compound, case, theory, remark, result
"Zn-doped GaAs (F-43m, 3.4×10²⁰ cm⁻³, 1.56% of Ga sites substituted)", "neutral dopants in a periodic supercell, undoped r2SCAN lattice parameters, without SOC", LAK on r²SCAN geometries, not checked against measurements, distance of the Fermi level below the top of the valence band when as many holes are added to the undoped host's rigid bands 0.141 eV; rigid-band DOS at E_F of the host at the same p-type carrier concentration 3.7e+21 per eV per cm³
"Si:B (Fd-3m, 3.12 at.% substitutional, N_B = 1.5×10²¹ cm⁻³)", "neutral dopants in a periodic supercell, undoped r2SCAN lattice parameters, without SOC", TASK on r²SCAN geometries, not checked against measurements, E_V − E_F (undoped host with the same number of holes in jellium) 0.444 eV